Computed values

free-standing (-111) slab of monoclinic (P21/c) HfO2 with 5 cation layers, surface loading of 4 H2O for every 44 Å² of each face by r2SCAN on r2SCAN+rVV10 geometries (remark: the same calculation in r2SCAN+rVV10 missed its lab check) => surface energy (mean of both faces, relative to the crystal and free H2O at 0 K) -0.4 J/m2, energy change from the bare film (per H2O taken up, negative if favorable) -1.147 eV
a free-standing (001) film of 6 cation layers cut from polar orthorhombic (Pca21) Hf0.5Zr0.5O2, polar axis c, Hf and Zr in alternate planes, with 1 × (O replaced by N on the positive face and O replaced by F on the negative face) per 26 Å² cell by one-shot HSE06 on r2SCAN+rVV10 orbitals and geometries (remark: not checked against measurements) => surface energy (mean of both faces, relative to the crystal and free HF and NH3 and H2O at 0 K) 2.1 J/m2, energy relative to the bulk monoclinic (P21/c) phase and free HF and NH3 and H2O at 0 K 650.6 meV per cation, energy of the crystal that it was cut from relative to the bulk monoclinic (P21/c) phase 66.7 meV per cation
a free-standing (001) film of 6 cation layers cut from β (C2/m) Ga2O3, indexed on a 12.2 × 3.0 × 5.8 Å cell, 2×1 cell, with 1 NH3 taken up on each face per 37 Å² cell by r2SCAN+rVV10 (remark: not checked against measurements) => surface energy (mean of both faces, relative to the crystal and free NH3 at 0 K) 0.9 J/m2, energy relative to the bulk β (C2/m) phase and free NH3 at 0 K 167.6 meV per cation, energy change from the bare film (per NH3 taken up, negative if favorable) -2.336 eV
freestanding ZrO2 membrane with (001) faces and 6 cation layers, derived from the tetragonal P42/nmc polymorph, indexing cell: 3.6 × 3.6 × 5.2 Å, adsorbate: O (as peroxide), coverage per face: 2 O per 26 Å² cell by r2SCAN on r2SCAN+rVV10 geometries (remark: not checked against measurements) => surface energy (mean of both faces, relative to the crystal and free O2 at 0 K) 1.9 J/m2, energy relative to the bulk monoclinic (P21/c) phase and free O2 at 0 K 595.7 meV per cation, energy of the crystal that it was cut from relative to the bulk monoclinic (P21/c) phase 79.8 meV per cation, energy change from the bare film (per O added as a peroxide, taking up O2, negative if favorable) 0.431 eV, magnitude of the difference between its faces' vacuum levels 0.00 eV
cubic Cu in Fm-3m, (7 5 -1) free surface, vicinal to (110), no surface reconstruction by LDA on rescaled PBEsol geometries (remark: not checked against measurements) => surface energy 2.1 J/m2
(011)-oriented orthorhombic ZrSi2 surface in Cmcm, outer planes as cut: Si/Si/Zr/Si2 at depths of 0.0/0.4/0.6/1.1 Å, axes: 3.7 × 14.8 × 3.7 Å by r2SCAN+rVV10//rev-vdW-DF2 (remark: not checked against measurements; the surface reconstructs far from this termination) => surface energy (at mid-range chemical potentials) 1.9 J/m2
free-standing GeO2(100) (α-PbO2-type parent phase, Pbcn, No. 60, thickness of 4 cation layers), indices based on a 4.3 × 5.3 × 4.8 Å unit cell, bare surfaces by one-shot HSE06 on r2SCAN+rVV10 orbitals and geometries (remark: not checked against measurements) => surface energy (mean of both faces) 1.6 J/m2, energy relative to the bulk rutile (P42/mnm) phase 765.2 meV per cation, energy of the crystal that it was cut from relative to the bulk rutile (P42/mnm) phase 115 meV per cation
Al3Ta in I4/mmm, (001) surface, outer planes as cut: Al2/AlTa/Al2/AlTa at depths of 0.0/2.1/4.3/6.4 Å, axes: 3.8 × 3.8 × 8.6 Å by r2SCAN+rVV10//rev-vdW-DF2 (remark: not checked against measurements) => surface energy (at mid-range chemical potentials) 2.0 J/m2